| Formula | Space group | System | Method | Result |
|---|---|---|---|---|
| rock-salt MgO | - | beryllium dopant on a magnesium site, neutral, Be relaxed off-center | HSE06 | beryllium–oxygen separation (3 closest O atoms neighbouring Be or its initial position) 1.66 Å; Be–O bond-stretching force constant k (3 closest O among the neighbours of Be and of its original site) 4.1 eV/Å²; interatomic distance between Be and the 4th through 6th closest of the oxygen atoms adjacent to it or to its unrelaxed position 2.56 Å; Be–O bond-stretching force constant (4th to 6th closest O atoms among the neighbours of Be and of its original site) -2.7 eV/Å² |
| monoclinic HfO2 | P21/c | Be on Hf's site, charge -2, Be relaxed off the site, like an interstitial beside a vacancy | PBEsol | 7th shortest Be···O contact distance among O atoms adjacent to Be or to its initial position 3.04 Å; radial force constant for the 7th shortest Be–O contact (counting O atoms neighbouring Be or its unrelaxed site) -0.8 eV/Å² |